Within HSE06 hybrid DFT, substitutional Ta on the Ti site in Sn2TiO4 (P42/mbc, no. 135) (substitution level 1/4) is found to have a calculated occupied-unoccupied gap of 0.725 eV, a total spin moment per cell of 1 μ_B and a highest spin moment of any atom of 0.692 μ_B.

Within HSEsol, a sheet of Hf2Ti2VSe10 (C2/m) (1 layer) is found to have a calculated energy gap of 0.00 eV.

Within r2SCAN+D3(BJ), neutral F at an interstitial site in CdHgZnS3 (P3m1, no. 156) (cell size N_atoms = 24) (remark: doubtful) is found to have a total spin moment per cell of 0.468 μ_B and a highest spin moment of any atom of 0.041 μ_B.

Substitutional Ti on the Pd site in A15 V3Pd (substitution level 1/8) was studied in vdW-DF3-opt2, where its substitutional energy equals 0.25 eV.

The (111) surface of Fe (Fm-3m) (9.8 Å film) was studied in DFT (PBEsol) (remark: doubtful), where its average nearest-neighbor distance ⟨dNN⟩ equals 2.375 Å, its slab thickness between the outermost nuclei equals 7.806 Å and its min. internuclear distance equals 2.367 Å.

Within TASK, substitutional Se on the At site in K2LaO6At (Fm-3m, no. 225) (substitution level 1/4) is found to have a calculated largest eigenvalue gap in the neighborhood of the Fermi level of 1.359 eV and a calculated occupied-unoccupied gap of 0.000 eV.

The (100) surface of Fe3Pt (I4/mmm) (3.7 Å film) was studied in HSE06 hybrid DFT (remark: doubtful: the run may have ended in a false, metastable or unconverged electronic or spin state), where its D(E) averaged from about 0.2 eV below to about 0.2 eV above EF equals 0.341 states/eV per atom, its spin polarization ratio near the Fermi energy equals -36.24 % and its highest spin moment of any atom equals 3.399 μ_B.

a (0 1 0)-oriented ordered Sc0.5Ga0.5N surface (Cm, no. 8) (film thickness 6.7 Å) was studied in HSE06 hybrid DFT, where its calculated minimum direct band gap equals 2.731 eV.

Within DFT (PBEsol), neutral antisite Se on the Pd sublattice in Pd2Se3 (R-3c, no. 167) (cell size N_atoms = 30) is found to have an average outward breathing displacement of the defect's nearest neighbours of 0.125 Å and a largest displacement of a host atom of 0.151 Å.

A neutral C-on-Cl antisite (site 1 of 3) in Sr6CSeCl6 (P4/mmm) (28-atom cell) was studied in r2SCAN meta-GGA (remark: doubtful), where its highest spin moment of any atom equals 0.768 μ_B.

The (110) surface of Pd2NiAu (P4/mmm) (5.9 Å film) was studied in HSE12 (remark: doubtful: the cells may be in different spin or electronic states, so their differences needn't come from the stated change), where its D(E) averaged from about 0.2 eV below to about 0.2 eV above EF equals 0.231 states/eV per atom and its spin polarization ratio near the Fermi energy equals -11.03 %.

Ta5Mo2 (R-3m) was studied in r2SCAN meta-GGA, where its cell length a equals 4.625 Å and its length of lattice vector c equals 19.56 Å.

Within DFT (PBEsol), Rb2GeCl4Br2 (I4/mmm, no. 139) is found to have a calculated largest eigenvalue gap in the neighborhood of the Fermi level of 2.483 eV and a calculated occupied-unoccupied gap of 1.328 eV.

Within r2SCAN meta-GGA, YPd3Ga4 (P4/mmm, no. 123) is found to have a D(E) averaged from about 0.4 eV below to about 0.4 eV above EF of 0.452 states/eV per atom.

Within EAM (force field), a (1 1 0)-oriented AgCu7 surface (P4/mmm, no. 123) (film thickness 3.7 Å) is found to have a surface energy σ of 1.28 J/m2.

Within HSE06 hybrid DFT, Ca2SbAt (R-3m, no. 166) is found to have a calculated largest eigenvalue gap in the neighborhood of the Fermi level of 1.742 eV and a calculated occupied-unoccupied gap of 1.742 eV.

Ti4CrCN4 (R-3m, no. 166) was studied in HSE06 hybrid DFT, where its highest spin moment of any atom equals 2.469 μ_B.

Within optPBE-vdW, a (1 1 0)-oriented ordered Nb2W2.5Mo0.5 surface (P4/mmm, no. 123) (film thickness 9.0 Å) (remark: doubtful) is found to have a D(E) averaged from about 0.2 eV below to about 0.2 eV above EF of 0.780 states/eV per atom.

ScPd6Ga2 (C2/m, no. 12) was studied in vdW-DF-cx, where its D(E) averaged from about 0.2 eV below to about 0.2 eV above EF equals 0.408 states/eV per atom.

Ta2Mo3 (R-3m, no. 166) was studied in DFT (PBEsol), where its D(E) averaged from about 0.2 eV below to about 0.2 eV above EF equals 0.484 states/eV per atom, its GH equals 104.2 GPa, its E_Hill equals 274.9 GPa, its elastic constant C11 equals 390.8 GPa, its elastic constant C12 equals 177.0 GPa and its elastic constant C13 equals 198.9 GPa.

Within r2SCAN+SOC, Sb substituting for Ta (next to 13 Ta and 1 Te) in a sheet of Ta5Te2 (1 in 20) (remark: doubtful) is found to have an E_vac − EF of 4.05 eV.

A (100) film of CsAgBr2 (about 10 Å thick, with Au for the outermost Ag) was studied in HSE06 hybrid DFT, where its calculated minimum direct band gap equals 3.750 eV.

ordered AlSb0.75P0.25 (P-43m, no. 215) was studied in HSE06 hybrid DFT, where its calculated energy gap equals 1.46 eV.

Within HSE06 hybrid DFT, the (100) surface of VPt7 (I4/mmm) (7.8 Å film) is found to have a total magnetic moment per atom of 0.03 μ_B/atom.

Within BLYP, Ga substituting for Co in Co2AlSi2 (P-3m1) (1 in 12) is found to have a D(E) averaged from about 0.4 eV below to about 0.4 eV above EF of 0.245 states/eV per atom.

Au5Ag4Zn4 (P-1, no. 2) was studied in HISS (remark: doubtful), where its D(E) averaged from about 0.4 eV below to about 0.4 eV above EF equals 0.263 states/eV per atom.

CuO (P42/mmc, no. 131) was studied in r2SCAN meta-GGA, where its D(E) averaged from about 0.4 eV below to about 0.4 eV above EF equals 0.569 states/eV per atom.

Within HSE06 hybrid DFT, a neutral O vacancy (next to 3 Fe and 1 Mn) in CuMnFe4O8 (F-43m) (28-atom cell) is found to have a total spin moment per cell of 50 μ_B and a highest spin moment of any atom of 4.278 μ_B.

Within DFT (PBEsol), ordered Sc0.125Ga0.5Al0.375N (Cm, no. 8) is found to have a calculated largest eigenvalue gap in the neighborhood of the Fermi level of 2.670 eV and a calculated occupied-unoccupied gap of 2.670 eV.

Within DFT (PBEsol), the (110) surface of TiMn2Sb (Fm-3m) (4.2 Å film) (remark: doubtful) is found to have an average nearest-neighbor distance ⟨dNN⟩ of 2.436 Å, a slab thickness between the outermost nuclei of 2.997 Å and a min. internuclear distance of 2.365 Å.

Within SCAN+rVV10, substitutional Sn on the Sb site (next to 4 In) in In5AlP3Sb3 (Cm, no. 8) (substitution level 1/9) (remark: doubtful: it includes the strain energy of another functional's geometry) is found to have a substitutional energy of 0.67 eV.

Within PBEsol+D3(BJ), a (1 0 0)-oriented ordered AlAs0.2Sb0.8 surface (Imm2, no. 44) (film thickness 8.6 Å) is found to have a calculated minimum direct band gap of 0.876 eV.